We ran PET-OMat-S (machine-learned potential) on SrTiF5 [C2/c] (at 4.5 GPa) and found that its lowest Γ-point phonon frequency excluding acoustic modes (imaginary reported as negative) is 59.74 cm-1.
We ran PBEsol on BeHg₃S₄ [#215] and found that its E_f is -0.4 eV per atom.
We ran mBEEF on AuCuMg₂ [#123] and found that its DOS within ~0.2 eV of E_F is 0.270 states/eV per atom and its mean Fermi velocity ⟨v_F⟩ is 11.88 10⁵ m/s.
We ran r²SCAN+SOC on Na3CrMo2O6 [C2/m] (remark: not the ground state) and found that its highest spin magnetic moment among all atomic sites is 2.674 Bohr magnetons and its maximum on-site orbital magnetic moment (absolute value) is 0.023 Bohr magnetons.
When AuCs₂NaO [#123] is calculated with PBEsol, the K_0 is 20 GPa.
When Al₃Fe₄Ge [#123] is calculated with PBEsol, the DOS within ~0.2 eV of E_F is 0.987 states/eV per atom, the spin polarization near the Fermi level is -50.86 %, the G_VRH is 114.6 GPa, the E_VRH is 288.3 GPa, the elastic stiffness c11 is 311.1 GPa and the elastic stiffness c12 is 146.1 GPa.
When CdF₆Pb [#148] (lattice fixed to that of MgPbF₆) is calculated with PBEsol, the computed E_g (direct) is 2.418 eV.
When CdPSb [#5] (+1.5% uniaxial deformation along [100], cell otherwise fixed) is calculated with MACE-MPA-0 (machine-learned potential), the lowest Γ-point phonon frequency excluding acoustic modes (imaginary reported as negative) is 37.63 cm-1.
We ran r2SCAN on BiIn₄Sb₂Se [#121] (remark: without LO-TO splitting) and found that its top zone-centre optical mode is 165 cm-1.
When ordered Hg₀.₆Cd₀.₄Se [#160] (lattice fixed to that of Hg₃Zn₂Se₅) is calculated with r2SCAN (remark: without LO-TO splitting), the top zone-centre optical mode is 215 cm-1.
We ran r²SCAN+SOC on LaOsSi₃ [#42] and found that its DOS within ~0.4 eV of E_F is 0.356 states/eV per atom.
When PtS₈Sn₃ [#166] is calculated with r2SCAN, the E_f is -0.5 eV per atom.